PdZn3 (space group Cmcm) was studied in DFT-PBEsol, where its electron-phonon coupling constant λ equals 0.438 and its electrons' mean free path at 300 K equals 10.26 nm.

Within DFT-r2SCAN, Sr2Ag3In (space group Cm) is found to have an electron-phonon coupling constant λ of 0.415 and an electrons' mean free path at 300 K of 5.135 nm.

C54 TiSi2 (space group Fddd) (-0.8% biaxial strain in the (100) plane) was studied in DFT-r2SCAN, where its electron-phonon coupling constant λ equals 0.287 and its electrons' mean free path at 300 K equals 12.89 nm.

Within DFT-r2SCAN, Ti2LiAl3 (space group Cmmm) is found to have an electron-phonon coupling constant λ of 0.194 and an electrons' mean free path at 300 K of 10.69 nm.

Within DFT-r2SCAN, PdAuCuZn (space group Pmmm) is found to have an electron-phonon coupling constant λ of 0.156 and an electrons' mean free path at 300 K of 30.57 nm.

AgTaPt2 (space group Pmm2) was studied in DFT-r2SCAN, where its electron-phonon coupling constant λ equals 0.497 and its electrons' mean free path at 300 K equals 6.605 nm.

LaCo2B2 (space group Fddd) was studied in DFT-PBEsol, where its electron-phonon coupling constant λ equals 0.319 and its electrons' mean free path at 300 K equals 5.688 nm.

Within DFT-r2SCAN, ordered Zr1.5Ti0.5N (space group Amm2) is found to have an electron-phonon coupling constant λ of 0.448 and an electrons' mean free path at 300 K of 4.531 nm.

Within DFT-r2SCAN, AgAl7 (space group Fmmm) is found to have an electron-phonon coupling constant λ of 0.465 and an electrons' mean free path at 300 K of 14.15 nm.

Ba2ZrNbO6 (space group Fm-3m) (at 4 GPa) was studied in DFT-PBEsol, where its electron-phonon coupling constant λ equals 0.175 and its electrons' mean free path at 300 K equals 16.57 nm.

Within DFT-PBEsol, HfAgCuIn (space group F-43m) (remark: doubtful: two programs disagree under PBEsol) is found to have an electron-phonon coupling constant λ of 0.334.

PdGa (space group P213) was studied in DFT-PBEsol, where its electron-phonon coupling constant λ equals 0.238 and its electrons' mean free path at 300 K equals 12.84 nm.